Within HSE06+D3(BJ), P [P-3m1] (remark: doubtful: it relaxed to a cell whose proportions differ from the given one's by over 8%) is found to have a density of states N(E) averaged over approximately E_F ± 0.4 eV of 0.139 states/eV per atom.

Sc4NbV3Si4 [I-42m, #121] was studied in r2SCAN meta-GGA, where its density of states N(E) averaged over approximately E_F ± 0.4 eV equals 0.610 states/eV per atom, its spin polarization near the Fermi level equals 9.02 %, its highest zone-center phonon frequency of the computed cell equals 373.8 cm⁻¹ and its largest on-site spin moment equals 0.421 μB.

Within GGA-PBEsol, InB5Sb6 [P3m1, #156] is found to have a density of states N(E) averaged over approximately E_F ± 0.4 eV of 0.258 states/eV per atom.

Within GGA-PBEsol, Zr2TaRu6In3 [Cmmm, #65] is found to have a density of states N(E) averaged over approximately E_F ± 0.4 eV of 0.544 states/eV per atom.